Simulation summary

Within HSE06, Co2UO6 [P-31m] is found to have a magnetic moment per atom of 0.0 μB per atom.
Ni2TeO6 [P312, trigonal] was studied in r2SCAN, where its formation enthalpy equals -1.0 eV/atom.
Within r2SCAN+U, zinc nickel cobalt oxide (ZnNi2Co2O8) [Imm2, orthorhombic] is found to have a mass density of 5.59 g cm⁻³ and an E_compound − E_competing phases of 67 meV/atom.
palladium vanadium oxide (Pd3V2O8) [R-3m, rhombohedral] was studied in r2SCAN+U, where its mass density equals 5.25 g cm⁻³ and its E_compound − E_competing phases equals 123 meV/atom.
Within r2SCAN, cesium potassium osmium oxide (Cs2KOsO6) [P-42_1m, tetragonal] (remark: the magnetic order is undecided) is found to have a max. atomic moment of 0.80 Bohr magnetons, a μ0M of 0.06 T and an energy of the lowest non-ferromagnetic order relative to the ferromagnetic state of 0.0 meV per magnetic atom.
Within r2SCAN, PaRh6As4 [P-6m2] is found to have a mean atomic volume of 16 Å3/atom.
Measurements on Li3As (P63/mmc) find a density of 2.45 g/cm³ (X-ray density). lithium arsenide (Li3As) [P6/mmm, hexagonal] was studied in PBE, where its mass density equals 1.83 g cm⁻³ and its cohesive energy equals 2.56 eV/atom.
Within HSE06, KAg3CdC6N6 [P312, trigonal] is found to have a calculated lowest direct bandgap of 3.56 eV.
the W-Re-Ru-Ga compound WReRuGa [F-43m, cubic] was studied in PBE, where its mass density equals 15.16 g cm⁻³, its E_compound − E_competing phases equals 124 meV/atom, its cohesive energy equals 6.45 eV/atom and its density of states at the Fermi level equals 0.20 per eV per atom.
manganese nickel copper hydride (MnNi6CuH2) [Fm-3m, cubic] (double counting: fixed, kelvin: 600) was studied in PBEsol+DMFT at 600 K with a fixed double counting, where its relative DMFT spectral weight of the magnetic ions at the poorer gap edge (taken as 0 for no gap or a gap set by a wide band) equals 0.0 %.
Within r2SCAN+U, CoLi2BO4 [I-4, tetragonal] is found to have a formation enthalpy of -2.1 eV/atom.
Within r2SCAN, TiNbC2 [P4/mmm] is found to have a formation enthalpy of -0.8 eV/atom.
barium beryllium bismuth nitride (Ba2BeBiN) [P2_1/m, monoclinic] (spin-unpolarized) was studied in r2SCAN+rVV10, where its formation enthalpy equals -1.0 eV/atom.
Within PBE, calcium nickel boride (CaNi12B6) [R-3m, rhombohedral] is found to have a magnetic moment per atom of 0.0 μB per atom.
rubidium bismuth fluoride (Rb3BiF6) [P-31c, trigonal] was studied in r2SCAN, where its mean atomic volume equals 24 Å3/atom.
LuTaO4 [P21] was studied in r2SCAN, where its formation enthalpy equals -3.5 eV/atom.
Within r2SCAN+rVV10, TaZnO3F [Pc, monoclinic] is found to have a mean atomic volume of 11 Å3/atom.
Within r2SCAN, Al2Si3O8F2 [P1] is found to have a formation enthalpy of -3.2 eV/atom.
Within r2SCAN, HfMnB4 [Pbam] is found to have a max. atomic moment of 1.67 Bohr magnetons, a μ0M of 0.00 T, an absolute value of the spin polarization at EF of 0.0 % and an energy of the lowest non-ferromagnetic order relative to the ferromagnetic state of -11 meV per magnetic atom.
lead aluminum tin bromide (PbAlSnBr7) [P3, trigonal] was studied in optB86b-vdW, where its mass density equals 4.30 g cm⁻³ and its E_compound − E_competing phases equals 64 meV/atom.
B2C2N [R-3m, rhombohedral] was studied in r2SCAN, where its G equals 301.7 GPa and its E equals 705 GPa.
Within PBE, Cu3Sb4O6F6 [I23, cubic] is found to have a mass density of 5.24 g cm⁻³, an E_compound − E_competing phases of 93 meV/atom, a cohesive energy of 3.90 eV/atom and a density of states at the Fermi level of 0.02 per eV per atom.
Within r2SCAN+U, thallium manganese oxide (Tl2MnO3) [Imma, orthorhombic] is found to have a mean atomic volume of 18 Å3/atom.
Tl2CuMnCl6 [Cmcm] was studied in r2SCAN+U, where its max. atomic moment equals 4.33 Bohr magnetons, its μ0M equals 0.20 T, its absolute value of the spin polarization at EF equals 100 % and its energy of the lowest non-ferromagnetic order relative to the ferromagnetic state equals 25 meV per magnetic atom.
CoSCl [R3m, rhombohedral] was studied in r2SCAN+rVV10, where its mass density equals 4.03 g cm⁻³, its E_compound − E_competing phases equals 79 meV/atom and its cohesive energy equals 3.84 eV/atom.
NbPO4 [Cmcm, orthorhombic] was studied in r2SCAN, where its calculated lowest direct bandgap equals 0.68 eV.
Cs2CoCrS4 [C2] was studied in r2SCAN+rVV10, where its mass density equals 3.70 g cm⁻³, its E_compound − E_competing phases equals -1 meV/atom and its cohesive energy equals 3.89 eV/atom.
Within DD-r2SCANH with spin-orbit coupling, BaZrB2O6 [R-3m, rhombohedral] is found to have a calculated electronic band gap of 7.4 eV.
Within G0W0@HSE06, the Cs-Li-Y-Bi compound Cs2LiYBi2 [P-4m2, tetragonal] (start: HSE06) is found to have a lowest direct HSE06+G0W0 bandgap of 2.33 eV and an excess of the smallest direct quasiparticle bandgap over the fundamental one in one-shot GW from HSE06 of 0.08 eV.
P2SeS2 [Cm] was studied in r2SCAN+rVV10, where its mass density equals 2.62 g cm⁻³, its E_compound − E_competing phases equals 68 meV/atom and its cohesive energy equals 3.29 eV/atom.
Within r2SCAN, rubidium lithium iron oxide (RbLiFe2O4) [Pma2, orthorhombic] is found to have a mean atomic volume of 15 Å3/atom.
silver titanium vanadium selenide (AgTi2VSe6) [P-31m, trigonal] was studied in r2SCAN+rVV10, where its mass density equals 5.59 g cm⁻³, its E_compound − E_competing phases equals 23 meV/atom, its cohesive energy equals 4.45 eV/atom and its density of states at the Fermi level equals 0.30 per eV per atom.